r²SCAN on HSE06 geometries gives a rhodium dopant on an aluminum site (RhAl) in sapphire (aluminum oxide) (charge -3, spin 1/2, about C1 symmetry, nucleus: O with 4 Al at 1.85 to 2.00 Å, 2.97 Å from the atom with the most spin) (remark: this charge is never the stable one) a nuclear quadrupole coupling constant of ¹⁷O of 2.11 MHz and a N↑ − N↓ in the atom's Voronoi cell of 0.024 electrons.
PBEsol on HSE06 geometries predicts that Al on Hf's site next to interstitial Li in monoclinic HfO2 (P21/c) (charge +1, spin 1/2, about C1 symmetry, nucleus: O with 3 Hf at 2.05 to 2.12 Å, 4.93 Å from the atom with the most spin) (remark: the sign means little, as η is near 1) has a nuclear quadrupole coupling constant of ¹⁷O of -0.46 MHz.